Relaxed structures from a DFT study of the aqueous cleavage of the Si-O bond of Si(OSiH3)2(OH)-OH (a cluster model of SiO2) by HO2⁻ (keeping its O-O bond); 3 further explicit waters

They can include metastable forms and fragments. Learned potentials proposed many of the starting structures.

The reactants' complex (15 H, 9 O and 3 Si atoms, charge -1, singlet), relaxed in B3LYP-D4 in a continuum of water:
27
pbc="F F F"
O 0.708 1.099 -1.766
Si 0.438 -0.25 -0.856
O 1.079 -1.505 -1.702
Si 0.712 -3.015 -2.236
O -1.183 -0.552 -0.835
Si -2.69 0.076 -0.694
O 1.045 -0.11 0.609
O 1.261 3.002 0.173
O 2.086 2.228 1.072
O -1.012 3.015 1.582
O -0.654 0.503 2.541
O 2.314 -2.249 1.584
H 0.908 1.896 -1.222
H 0.208 -3.856 -1.121
H 1.949 -3.617 -2.786
H -0.322 -2.954 -3.299
H -3.53 -0.429 -1.806
H -2.648 1.56 -0.744
H -3.287 -0.347 0.596
H -0.034 0.192 1.814
H 1.74 1.282 0.92
H -0.986 2.093 1.952
H -1.768 3.021 0.975
H -1.406 -0.107 2.522
H 0.398 3.084 0.679
H 2.824 -2.61 0.844
H 1.85 -1.451 1.203

The products' complex (15 H, 9 O and 3 Si atoms, charge -1, singlet), relaxed in B3LYP-D4 in a continuum of water:
27
pbc="F F F"
O -0.75 -0.216 -0.508
Si 0.297 0.753 0.166
O 1.854 0.343 -0.158
Si 2.828 -0.788 -0.847
O 0.123 2.331 -0.231
Si 0.985 3.684 -0.606
O -0.342 -2.86 -0.17
O 0.154 0.852 1.847
O 0.362 -0.47 2.422
O -2.149 -1.221 2.873
O -0.648 -0.542 -3.165
O -3.168 -0.518 0.469
H -0.488 -1.882 -0.282
H 2.216 -1.317 -2.09
H 4.12 -0.14 -1.17
H 3.062 -1.907 0.098
H 2.021 3.938 0.426
H 1.641 3.52 -1.926
H 0.041 4.824 -0.656
H -0.1 -2.959 0.762
H -0.579 -0.753 2.624
H -2.609 -0.983 2.023
H -2.575 -0.677 3.553
H -0.684 -0.415 -2.177
H 0.219 -0.946 -3.321
H -3.568 -1.263 -0.005
H -2.263 -0.389 0.046

An intermediate (15 H, 9 O and 3 Si atoms, charge -1, singlet), relaxed in B3LYP-D4 in a continuum of water:
27
pbc="F F F"
O 0.557 -0.683 2.173
Si 0.044 -0.35 0.612
O -1.569 -0.905 0.979
Si -2.295 -1.649 2.23
O 0.184 -1.406 -0.681
Si -0.925 -2.381 -1.404
O -0.515 1.213 0.243
O 1.737 0.147 0.116
O 2.44 0.959 1.09
O 1.231 3.282 0.318
O -0.339 1.651 -2.586
O 2.36 0.888 -2.384
H 1.451 -0.347 2.346
H -3.686 -1.985 1.825
H -1.614 -2.915 2.615
H -2.37 -0.784 3.439
H -2.101 -1.624 -1.899
H -0.245 -3 -2.57
H -1.387 -3.47 -0.509
H -1.45 1.329 0.468
H 2.134 1.878 0.875
H 0.461 2.663 0.272
H 1.033 3.881 1.052
H -0.506 1.539 -1.629
H 0.608 1.401 -2.666
H 2.169 0.586 -1.455
H 2.591 0.081 -2.867

An intermediate (15 H, 9 O and 3 Si atoms, charge -1, singlet), relaxed in B3LYP-D4 in a continuum of water:
27
pbc="F F F"
O -1.581 -1.167 1.916
Si -0.97 -0.525 0.515
O -1.748 -0.898 -0.902
Si -2.831 -0.074 -1.832
O -1.651 1.008 0.745
Si -1.156 2.566 0.764
O -0.035 -2.302 0.265
O 0.584 0.146 0.45
O 1.745 -0.705 0.19
O 3.691 1.171 0.025
O 2.456 -1.054 2.783
O 1.625 -0.562 -2.526
H -1.356 -2.096 2.064
H -3.106 -0.917 -3.019
H -4.1 0.16 -1.1
H -2.278 1.227 -2.28
H -0.254 2.843 1.912
H -2.364 3.418 0.9
H -0.456 2.944 -0.49
H -0.271 -2.71 -0.583
H 0.926 -1.902 0.165
H 3.607 1.551 -0.862
H 2.978 0.483 0.07
H 2.227 -0.928 1.824
H 1.935 -0.382 3.246
H 0.678 -0.671 -2.699
H 1.704 -0.622 -1.539
